Relaxed structures from a DFT study of C on B's site next to O on N's site in BN (P63/mmc); at the measured lattice

They can include metastable forms, forms that only their symmetry keeps from distorting, and reference structures, such as a clean host or a free molecule. Many lattices were held, and may come from another functional. Learned potentials proposed many of the starting structures, and made any amorphous part.

A supercell with the defect (47 B, 1 C, 47 N and 1 O atoms), relaxed in r2SCAN:
96
Lattice="7.512 0 6.661 -7.512 0 6.661 0 -8.6741 -6.661" pbc="T T T"
N 1.236 -7.88 -4.808
C 0.086 -7.182 -4.398
B -3.747 -7.939 -1.665
B 3.76 -7.939 -1.687
B -1.246 -3.606 -1.661
N 0.006 -2.881 -1.672
B -1.238 -7.935 -1.595
B 1.254 -7.937 -1.561
N -2.495 -7.217 -1.631
N 2.51 -7.216 -1.622
B -2.497 -5.774 -1.636
B 0.006 -5.776 -1.554
B 2.51 -5.771 -1.629
N -1.245 -5.05 -1.615
N 1.259 -5.048 -1.603
B 1.258 -3.604 -1.648
N 0.011 -7.214 -1.461
O 6.02 -8.073 0.991
B 4.946 -7.292 1.408
B -1.341 -0.719 1.405
N -3.769 -7.954 1.649
N 3.697 -7.972 1.594
N 5.015 -5.846 1.591
B 3.752 -5.089 1.643
N -1.268 -3.601 1.644
B -2.529 -2.897 1.644
B -0.029 -2.854 1.638
N -2.556 -1.46 1.589
N -0.053 -1.385 1.583
N -1.274 -7.962 1.674
N 1.216 -7.963 1.691
B -5.001 -7.207 1.688
B -2.515 -7.23 1.657
B -0.026 -7.232 1.68
B 2.461 -7.236 1.662
N -4.991 -5.775 1.683
N -2.505 -5.782 1.659
N -0.013 -5.78 1.679
N 2.484 -5.787 1.657
B -6.242 -5.074 1.691
B -3.75 -5.057 1.666
B -1.258 -5.052 1.662
B 6.267 -5.128 1.735
B 1.234 -5.049 1.672
N -3.774 -3.618 1.661
N 1.224 -3.593 1.671
N 3.736 -3.633 1.669
B 2.48 -2.883 1.673
N 2.461 -1.424 1.691
B 1.205 -0.676 1.729
B -1.247 -7.94 4.936
N -2.5 -7.216 4.93
N 0.006 -7.217 4.939
B 5.013 -1.435 4.95
B 1.256 -7.939 4.96
N 2.511 -7.217 4.98
B -2.499 -5.771 4.96
B 0.005 -5.774 4.963
B 2.51 -5.772 4.985
N -3.75 -5.047 4.991
N -1.246 -5.048 4.968
N 1.258 -5.049 4.981
N 3.763 -5.049 4.994
B -3.75 -3.602 4.992
B -1.246 -3.602 4.985
B 1.257 -3.603 4.991
B 3.761 -3.604 4.985
N -5.002 -2.88 4.995
N -2.497 -2.879 4.988
N 0.006 -2.879 4.998
N 2.51 -2.88 4.99
N 5.014 -2.881 4.973
B -5.002 -1.433 4.982
B -2.496 -1.431 5
B 0.004 -1.431 5.027
B 2.508 -1.433 5.002
N -3.749 -0.711 4.989
N -1.245 -0.709 5.032
N 1.258 -0.71 5.046
N 3.762 -0.711 4.972
N 1.233 -3.634 8.314
B -2.518 -2.922 8.335
B -0.023 -2.92 8.343
B 2.48 -2.906 8.315
N -2.53 -1.468 8.332
N -0.034 -1.47 8.341
N 2.461 -1.464 8.317
B -3.78 -0.727 8.336
B -1.28 -0.738 8.337
B 1.213 -0.738 8.337
B 3.702 -0.742 8.264
N -1.265 -3.668 8.357
N 0.048 -5.838 8.515
B 0.005 -1.435 11.616
N -1.246 -0.714 11.585
N 1.258 -0.711 11.627

A supercell with the defect (47 B, 1 C, 47 N and 1 O atoms), relaxed in HSE06:
96
Lattice="7.512 0 6.661 -7.512 0 6.661 0 -8.6741 -6.661" pbc="T T T"
N 1.241 -7.876 -4.814
C 0.099 -7.176 -4.409
B -3.747 -7.939 -1.665
B 3.76 -7.939 -1.684
B -1.246 -3.606 -1.661
N 0.006 -2.881 -1.671
B -1.238 -7.936 -1.606
B 1.254 -7.937 -1.571
N -2.495 -7.218 -1.636
N 2.51 -7.217 -1.626
B -2.497 -5.775 -1.64
B 0.006 -5.776 -1.566
B 2.51 -5.771 -1.632
N -1.245 -5.05 -1.62
N 1.259 -5.049 -1.61
B 1.258 -3.604 -1.649
N 0.011 -7.215 -1.481
O 6.011 -8.077 1.012
B 4.942 -7.293 1.417
B -1.345 -0.72 1.415
N -3.767 -7.953 1.647
N 3.692 -7.972 1.599
N 5.014 -5.846 1.596
B 3.752 -5.088 1.645
N -1.268 -3.6 1.645
B -2.53 -2.897 1.646
B -0.029 -2.852 1.64
N -2.559 -1.462 1.595
N -0.054 -1.384 1.589
N -1.274 -7.962 1.671
N 1.214 -7.963 1.688
B -4.997 -7.205 1.685
B -2.514 -7.23 1.655
B -0.027 -7.231 1.677
B 2.458 -7.235 1.661
N -4.989 -5.774 1.679
N -2.504 -5.781 1.657
N -0.013 -5.779 1.675
N 2.484 -5.786 1.657
B -6.239 -5.071 1.689
B -3.748 -5.056 1.663
B -1.257 -5.051 1.66
B 6.268 -5.129 1.735
B 1.234 -5.048 1.67
N -3.774 -3.618 1.661
N 1.224 -3.592 1.67
N 3.736 -3.632 1.67
B 2.48 -2.882 1.673
N 2.461 -1.423 1.691
B 1.205 -0.674 1.73
B -1.247 -7.94 4.946
N -2.5 -7.216 4.938
N 0.006 -7.218 4.946
B 1.256 -7.94 4.965
N 2.511 -7.218 4.982
B -2.499 -5.772 4.965
B 0.005 -5.774 4.967
B 2.51 -5.773 4.986
N -3.75 -5.048 4.992
N -1.246 -5.049 4.972
N 1.258 -5.049 4.984
N 3.763 -5.05 4.994
B -3.75 -3.602 4.992
B -1.246 -3.603 4.987
B 1.257 -3.604 4.992
B 3.761 -3.605 4.987
N -5.002 -2.88 4.995
N -2.497 -2.879 4.989
N 0.006 -2.88 4.998
N 2.51 -2.881 4.991
N 5.014 -2.882 4.975
B -5.002 -1.434 4.984
B -2.496 -1.432 4.999
B 0.004 -1.432 5.023
B 2.508 -1.434 5.001
B 5.013 -1.436 4.955
N -3.749 -0.711 4.989
N -1.245 -0.709 5.026
N 1.258 -0.711 5.041
N 3.762 -0.712 4.975
N 1.234 -3.633 8.314
B -2.518 -2.922 8.336
B -0.023 -2.92 8.342
B 2.48 -2.905 8.315
N -2.531 -1.468 8.332
N -0.035 -1.47 8.339
N 2.46 -1.464 8.317
B -3.779 -0.727 8.336
B -1.28 -0.738 8.335
B 1.211 -0.738 8.335
B 3.7 -0.742 8.268
N -1.264 -3.669 8.357
N 0.053 -5.836 8.51
B 0.005 -1.436 11.622
N -1.246 -0.714 11.594
N 1.258 -0.712 11.631

A supercell with the defect (47 B, 1 C, 47 N and 1 O atoms), relaxed in PBEsol:
96
Lattice="7.512 0 6.661 -7.512 0 6.661 0 -8.6741 -6.661" pbc="T T T"
N 1.224 -7.884 -4.787
C 0.069 -7.192 -4.388
B -3.743 -7.938 -1.667
B 3.763 -7.938 -1.685
B -1.243 -3.605 -1.66
N 0.01 -2.88 -1.672
B -1.234 -7.934 -1.604
B 1.258 -7.936 -1.558
N -2.491 -7.217 -1.633
N 2.514 -7.215 -1.618
B -2.493 -5.773 -1.635
B 2.513 -5.77 -1.624
N -1.241 -5.049 -1.611
N 1.263 -5.047 -1.597
B 1.261 -3.603 -1.645
N 0.015 -7.213 -1.464
B 0.01 -5.774 -1.55
O 6.034 -8.064 0.986
B 4.949 -7.289 1.401
B -1.338 -0.716 1.398
N 3.697 -7.971 1.577
N 2.482 -5.787 1.65
N 5.011 -5.845 1.591
B 3.75 -5.089 1.641
N -1.271 -3.602 1.636
B -2.532 -2.897 1.634
B -0.031 -2.854 1.634
N -2.556 -1.459 1.572
N -0.055 -1.387 1.582
N -3.776 -7.955 1.659
N -1.278 -7.963 1.675
N 1.214 -7.964 1.684
B -5.011 -7.211 1.704
B -2.52 -7.231 1.661
B -0.029 -7.233 1.677
B 2.459 -7.236 1.651
N -4.998 -5.778 1.7
N -2.51 -5.783 1.66
N -0.017 -5.781 1.674
B -6.25 -5.079 1.706
B -3.755 -5.058 1.671
B -1.262 -5.053 1.658
B 6.263 -5.128 1.746
B 1.231 -5.05 1.668
N -3.777 -3.619 1.659
N 1.22 -3.595 1.671
N 3.733 -3.633 1.674
B 2.478 -2.884 1.677
N 2.457 -1.425 1.701
B 1.201 -0.678 1.739
B -1.244 -7.939 4.932
N -2.497 -7.214 4.929
N 0.009 -7.216 4.93
B 5.017 -1.434 4.949
B 1.26 -7.938 4.952
N 2.515 -7.216 4.975
B -2.495 -5.77 4.957
B 0.008 -5.772 4.954
B 2.513 -5.771 4.98
N -3.746 -5.046 4.992
N -1.242 -5.047 4.963
N 1.262 -5.048 4.975
N 3.767 -5.048 4.994
B -3.746 -3.6 4.992
B -1.243 -3.601 4.982
B 1.26 -3.602 4.989
B 3.765 -3.603 4.985
N -4.998 -2.878 4.994
N -2.493 -2.877 4.987
N 0.01 -2.878 4.996
N 2.513 -2.879 4.989
N 5.018 -2.88 4.972
B -4.999 -1.432 4.979
B -2.492 -1.43 4.999
B 0.008 -1.43 5.027
B 2.511 -1.432 5.003
N -3.746 -0.71 4.985
N -1.241 -0.708 5.03
N 1.262 -0.709 5.048
N 3.765 -0.71 4.973
B 3.7 -0.742 8.247
N 1.228 -3.638 8.322
B -2.521 -2.923 8.343
B 2.476 -2.908 8.313
N -2.534 -1.469 8.341
N -0.037 -1.471 8.344
N 2.459 -1.465 8.307
B -3.783 -0.729 8.347
B -1.283 -0.739 8.341
B 1.21 -0.738 8.332
N -1.268 -3.67 8.368
B -0.026 -2.921 8.351
N 0.038 -5.846 8.537
B 0.008 -1.434 11.613
N -1.243 -0.712 11.583
N 1.262 -0.71 11.621

A supercell with the defect (47 B, 1 C, 47 N and 1 O atoms), relaxed in RPBE:
96
Lattice="7.512 0 6.661 -7.512 0 6.661 0 -8.6741 -6.661" pbc="T T T"
N 1.225 -7.885 -4.788
C 0.065 -7.194 -4.377
B -3.743 -7.938 -1.672
B 3.763 -7.938 -1.697
B -1.243 -3.605 -1.662
N 0.009 -2.88 -1.674
B -1.234 -7.934 -1.606
B 1.258 -7.936 -1.553
N -2.491 -7.217 -1.641
N 2.514 -7.215 -1.618
B -2.493 -5.773 -1.638
B 2.513 -5.77 -1.623
N -1.242 -5.049 -1.61
N 1.262 -5.047 -1.591
B 1.261 -3.603 -1.643
N 0.014 -7.214 -1.451
B 0.01 -5.774 -1.543
O 6.031 -8.066 0.966
B 4.95 -7.291 1.407
B -1.339 -0.715 1.403
N -3.776 -7.955 1.641
N 3.7 -7.971 1.605
B -2.521 -7.231 1.65
N 5.012 -5.846 1.592
B 3.751 -5.089 1.646
N -1.27 -3.601 1.646
B -2.531 -2.896 1.649
B -0.031 -2.854 1.641
N -2.555 -1.457 1.597
N -0.055 -1.386 1.583
N -1.278 -7.963 1.669
N 1.215 -7.964 1.7
B -5.012 -7.211 1.693
B -0.029 -7.232 1.683
B 2.461 -7.236 1.672
N -4.999 -5.778 1.686
N -2.51 -5.783 1.654
N -0.016 -5.781 1.684
N 2.482 -5.787 1.664
B -6.251 -5.079 1.701
B -3.755 -5.058 1.665
B -1.262 -5.052 1.662
B 6.263 -5.128 1.744
B 1.232 -5.049 1.679
N -3.777 -3.618 1.665
N 1.221 -3.594 1.678
N 3.733 -3.633 1.671
B 2.478 -2.884 1.675
N 2.458 -1.425 1.692
B 1.202 -0.678 1.736
B -1.244 -7.939 4.919
N -2.497 -7.214 4.909
N 0.009 -7.216 4.931
B 5.016 -1.435 4.935
B 1.259 -7.938 4.957
N 2.514 -7.216 4.98
B -2.496 -5.77 4.951
B 0.008 -5.773 4.961
B 2.513 -5.771 4.987
N -3.747 -5.046 4.989
N -1.242 -5.047 4.966
N 1.261 -5.048 4.987
N 3.766 -5.049 4.994
B -3.747 -3.601 4.99
B -1.243 -3.602 4.983
B 1.26 -3.602 4.995
B 3.764 -3.603 4.984
N -4.999 -2.879 4.995
N -2.494 -2.878 4.983
N 0.01 -2.878 4.998
N 2.513 -2.879 4.991
N 5.017 -2.881 4.966
B -4.999 -1.432 4.979
B -2.492 -1.43 4.991
B 0.008 -1.431 5.026
B 2.511 -1.432 5
N -3.746 -0.71 4.98
N -1.241 -0.708 5.021
N 3.765 -0.71 4.962
N 1.262 -0.709 5.05
N 1.228 -3.638 8.316
B -2.521 -2.923 8.333
B -0.026 -2.92 8.344
B 2.476 -2.908 8.318
N -2.534 -1.469 8.325
N -0.037 -1.471 8.34
N 2.459 -1.464 8.323
B -3.783 -0.729 8.331
B -1.283 -0.738 8.332
B 1.211 -0.738 8.342
B 3.701 -0.742 8.272
N -1.268 -3.669 8.36
N 0.038 -5.844 8.538
B 0.008 -1.434 11.608
N -1.243 -0.713 11.564
N 1.261 -0.71 11.624
